DFT results

* Cd2Ho [P6/mmm, No. 191]: r2SCAN+SOC net spin moment 1.32 μ_B/atom
* HCoOCl [P63mc, No. 186]: r2SCAN+rVV10 (remark: doubtful: it includes the strain energy of another functional's geometry) heat of formation -1.10 eV/atom
* PtCu2 [P-3m1], (10-10) surface, 9.2 Å film: HSE12s WF 4.82 eV
* BeZnGe2As4 [I-4], In substituting for Ge (site 1 of 2), 25% In: HSE06 computed largest energy gap near the Fermi level 0.962 eV, computed E_gap (HOMO-LUMO) 0.000 eV
* NbTaSnO6 [Cm, No. 8]: PBEsol direction-averaged hole mass mh (harmonic mean) 1.850 m₀
* BaNi2Si [Pmmn], (100) surface, 4.0 Å film: LDA (remark: doubtful) density of electronic states g(E) within roughly 0.2 eV on either side of the Fermi level 0.501 states/eV per atom
* Cd2Sr3P4 [C2/m, No. 12], (010) face, 8.6 Å film: HSE06 ionization potential (IP) 3.40 eV
* ZnRhIrSi [F-43m, No. 216], (110) face, 10.4 Å film: optB86b-vdW density of electronic states g(E) within roughly 0.2 eV on either side of the Fermi level 0.387 states/eV per atom
* ZnCu2GeS2Se2 [Pmn21, No. 31], (110) face, 10.0 Å film: HSE06 (remark: doubtful: it includes the strain energy of another functional's geometry) E_surf 0.23 J/m2
* Al3Ga3As5Sb [Pm, No. 6], neutral V(Al) (site 2 of 3), 24-atom cell, from the pure elements: r2SCAN+rVV10 (remark: doubtful) energy of formation 2.76 eV
* Na3NbSe4 [I-43m], neutral Nb-on-Na antisite, 32-atom cell: DD-r2SCANH computed E_gap (HOMO-LUMO) 0.669 eV, net magnetic moment of the simulation cell (spin only) 2 Bohr magnetons, highest spin magnetic moment among all atomic sites 1.260 Bohr magnetons
* GaZnPd2Sr [I-4m2, No. 119], neutral V(Zn), 25-atom cell, from the pure elements: optB88-vdW (remark: doubtful: it includes the strain energy of another functional's geometry) energy of formation 0.98 eV
* ordered Cd0.5Hg0.5S0.25Te0.75 [R3m, No. 160], (11-20) face, 9.0 Å film: HSE06 (remark: doubtful: it includes the strain energy of another functional's geometry) E_surf 0.13 J/m2
* TiMoSi4 [C2/m], (001) surface, 7.1 Å film: HSE06 (remark: doubtful: it includes the strain energy of another functional's geometry) E_surf 1.40 J/m2
* IrRh2Ni2Al5 [P4/mmm], (110) surface, 8.3 Å film: SG4 WF 4.76 eV
* Zr2Hf3InN4 [Cm, No. 8]: r2SCAN mass per unit volume 10.26 g/cc, average distance from each atom to its closest neighbor 2.244 Å, lattice parameter a 13.75 Å, unit-cell edge length b 3.266 Å, unit-cell parameter c 6.600 Å, lattice angle β of the conventional cell 103.9 deg
* β-gallium selenide [P63/mmc, No. 194], Rh(Se), 1 in 16: r2SCAN+D3(BJ) (remark: doubtful) substitution energy 3.06 eV
* beta-osmium tetraphosphide: r2SCAN threshold energy for strong absorption (10 per micrometer) 2.138 eV, 589 nm reflectivity 42.03 %, index of refraction at 589 nm 4.646, k at 589 nm 0.425, index of refraction at 193 nm 2.297, k at 193 nm 3.069
* AlPdPt2 [P4/mbm, No. 127], Ga(Al), 1 in 8: r2SCAN density of electronic states g(E) within roughly 0.4 eV on either side of the Fermi level 0.568 states/eV per atom
* ZnAu9Mg2 [P4/mmm, No. 123], neutral V(Mg), 24-atom cell: BEEF-vdW density of electronic states g(E) within roughly 0.4 eV on either side of the Fermi level 0.296 states/eV per atom
* NbNiO4 [I41md, No. 109], neutral V(O) (next to 1 Nb and 2 Ni), 36-atom cell, from the pure elements: r2SCAN+rVV10 energy of formation 1.62 eV
* HfNbSn [I4/mmm], (001) surface, 15.2 Å film: vdW-DF-cx WF 3.59 eV
* VMnInF6 [P312, No. 149], neutral F(i), 27-atom cell: PBEsol net magnetic moment of the simulation cell (spin only) 20 Bohr magnetons, highest spin magnetic moment among all atomic sites 4.311 Bohr magnetons
* iron trigallide (FeGa3) [P42/mnm, No. 136], Pt(Ga) (3-fold site), 8.33% Pt: r2SCAN lattice parameter a 6.104 Å, unit-cell parameter c 6.803 Å, average distance from the dopant site to its 3 nearest neighbors 2.598 Å, per-atom volume change ΔV/V0 1.781 %